Simulation summary

O1-NiO2 (P-3m1), -0.8% uniaxial strain along [1-100] / HSE06+D3 / computed E_gap 2.68 eV
FePdSe4 (C2/m), spins 120° spiral / HSE06 / computed E_gap 0.00 eV
Mg4Pb3S6Se (R3m) / PBEsol / computed E_gap 0.86 eV
Al2B4N3As3 (Amm2) / LAK / computed E_gap 0.64 eV
InAl3PBi3 (Pmm2), keeping the InGa3PBi3 lattice / SCAN+rVV10 / computed E_gap 0.00 eV
Ba2PH (P4/nmm), keeping the Ba2AsH lattice / evGW0@r2SCAN / computed E_gap 1.58 eV
C4H9PO4Te (Pc) / HSE06+D3 / computed E_gap 4.18 eV
In4Al3Sb7 (R3m), R3m atomic arrangement with 29% mixed pairs / HSE06 / computed E_gap 0.94 eV
IrNi4Ag (P3m1) / optB86b-vdW / computed E_gap 0.00 eV
Nb6Mg3Ag (Amm2) / HSEsol+SOC / computed E_gap 0.00 eV
ScGe2BiTe5 (P3m1) / rev-vdW-DF2 / computed E_gap 0.60 eV
Cd3Zn4SSe6 (Cm), +0.75% uniaxial strain along [010] / HSE06 / computed E_gap 1.93 eV
Sn2Si2CGe3 (Cmm2) / SOGGA / computed E_gap 0.00 eV
CClN (Pmmn) / HSE06+D3 / computed E_gap 7.44 eV
SbGaS2Se (Cmc2_1) / B1WC / computed E_gap 2.24 eV
AuIn2SnBi (P3m1), -1.5% biaxial strain in the (0001) plane / BLYP / computed E_gap 0.00 eV
Sc6Ru3Pt2 (Immm) / PBEsol / computed E_gap 0.00 eV
HfSn3Se8 (P-3m1) / rev-vdW-DF2 / computed E_gap 0.00 eV
HfSnPtSe6 (P3m1) / HSE06+D3(BJ) / computed E_gap 0.64 eV
V4Nb3 (R-3m), keeping the V4Mo3 lattice / PBEsol / computed E_gap 0.00 eV
In2GeF6 (C2/m) / HSE06 / computed E_gap 3.14 eV
Bi2In2Sb2S9 (C2/m) / SCAN+rVV10 / computed E_gap 0.79 eV
LiICl2 (P6_3/mmc), at 0.5 GPa / HSE06 / computed E_gap 2.01 eV
Mn2FePtNi8 (Cm), (100) biaxial strain, ε_∥ = +1.6%, ε_⊥ = 0 / HSE06 / computed E_gap 0.00 eV